Simulation summary

compound & system & theory & remark & G(reactant complex) − G(separated reactants) at 25 °C [kJ/mol] & G_rel of the 1st TS (forming Al–F bond, 25 °C, zero at separated reactants) [kJ/mol] & free energy at 25 °C of the intermediate with the bond unbroken and a new non-aqua ligand on the metal centre, relative to the isolated reactants [kJ/mol] & ΔG of TS2 vs. separated reactants (Al–O cleavage, 25 °C) [kJ/mol] & ΔG(separated reactants → product complex) at 25 °C [kJ/mol] \\
\hline
the aqueous cleavage of the Al-O bond of AlF2(H2O)-OAl(OH)2(H2O) (a cluster model of Al2O3) by HF with H3O⁺ & 3 further explicit waters, etchant at 1 mol/L, its parts already together, a path on which the metal first binds the new group & r²SCAN-D4/SMD//B3LYP-D4 & this method missed its lab check; includes the metal's uptake of water; the metal may hold too few waters; forms with a further bridge, which can be much lower, were left out & -49.9 & -9.8 & -70.8 & -37.8 & -47.8 \\